DFT results

At the DFT-r2SCAN level, Cd₂S₃Se₂Zn₃(112̄0) (R3m, no. 160) (6.0-Å-thick slab) shows a surface formation energy of 0.43 J/m².
According to r2SCAN+rVV10, FeHf₄Si (P4/mcc, no. 124) has a volume per atom of 18.3 Å³ per atom.
At the DFT-PBEsol level, the (110) surface of V2MoCr (Fm-3m) (10.5 Å film) shows a surface formation energy of 3.05 J/m².
According to DFT-HSE06, O replacing Cl in Cl₆K₂S (Fm3̄m, no. 225) (1 out of 24) has a calculated max. energy gap near E_F of 2.553 eV and a calculated HOMO-LUMO gap of 0.000 eV.
According to TASK, F₉GaSc₂ (P3̄m1, no. 164) (remark: doubtful) has a hole conductivity effective mass (directional harmonic mean) of 3.388 mₑ.
At the r2SCAN+SOC level, N₂Y₃(112̄0) (R3̄m, no. 166) (3.5-Å-thick slab) shows a work function Φ of 2.97 eV.
According to SG4, BaCu₄O₄Pb (I4̄m2, no. 119) has a volume per atom of 15.3 Å³ per atom.
According to r2SCAN+rVV10, Fe replacing Cu in Cu₂Hf₃Zn₃ (P6̄2m, no. 189) (1 out of 6) has a substitution energy E_sub of -0.07 eV.
According to DFT-PBEsol, Hf₄N₄Nb (I4/m, no. 87) has a B_0 of 256 GPa.
According to r2SCAN+rVV10, Fe replacing Zn in copper zinc tin sulphide (I4̄, no. 82) (1 out of 4) has a substitution energy E_sub of 0.85 eV.
According to DFT-r2SCAN, Al₂Ru₃TaTi₄(110) (P4mm, no. 99) (6.4-Å-thick slab) has a work function Φ of 4.51 eV.
At the DFT-r2SCAN level, HfN₂Zn(112̄0) (R3̄m, no. 166) (6.6-Å-thick slab) shows a surface formation energy of 1.29 J/m².
According to DFT-PBEsol, a neutral In vacancy in InBr (Cmcm) (24-atom cell, Br-rich) has an E_form of -0.77 eV.
According to DFT-PBEsol, a neutral Mn-on-Ni antisite in full-Heusler MnNi₂Sb (calculated in a cell of 32 atoms) has an electronic density of states near the Fermi level (within about 0.4 eV) of 0.606 states/eV per atom, a spin polarization around the Fermi energy of -9.06 %, a M_tot per cell of 31.94 μB and a largest local spin magnetic moment μ_spin of 3.485 μB.
According to MS2, a neutral vacant F site in potassium hexafluoroosmate(V) (R3̄, no. 148) (relative to the pure elements, supercell of 24 atoms) (remark: doubtful: it includes the strain energy of another functional's geometry) has an E_form of 4.22 eV.
At the HISS+SOC level, HgS₂SeZn₂(112̄0) (P3m1, no. 156) (9.9-Å-thick slab) shows an ionization potential (IP) of 6.64 eV.
At the DFT-r2SCAN level, perovskite O₃RuY(001) (5.1-Å-thick slab) shows a surface formation energy of 1.44 J/m².
At the SevenNet-l3i5 (machine-learned potential) level, Fe₄Pd₂Pt₃ (C2/m, no. 12) (remark: doubtful: it relaxed to a cell whose proportions differ from the given one's by over 8%; without LO-TO splitting) shows a highest-frequency Γ mode without LO–TO splitting of 235 cm⁻¹.
At the LAK level, Bi₂Pb₂S₅ (P3̄m1, no. 164) shows a calculated E_g^dir of 1.362 eV.
According to r2SCAN+SOC, C₂Ge₃(110) (Imm2, no. 44) (8.1-Å-thick slab) has a calculated band-gap energy of 0.19 eV.
At the DFT-HSE06 level, the (010) surface of CsSnFBr2 (P21/m) (13.1 Å film) (remark: doubtful: the cells may differ in a second way, such as a distortion that only some of them made, so their differences needn't come from the stated change) shows an ionization potential (IP) of 5.96 eV.
According to DFT-HSE06, Au replacing Cd (site 1 of 4) in Cd₄S₅SeZn₂ (P3m1, no. 156) (1 out of 12) has a calculated HOMO-LUMO gap of 0.000 eV.
At the DFT-PBEsol level, Cs₂Se₄SrZn₂ (C2/m, no. 12) shows an E_form of -1.20 eV per atom.
According to DFT-r2SCAN, the (100) surface of HfCuSi2 (P4/nmm) (7.3 Å film) has a surface formation energy of 2.07 J/m².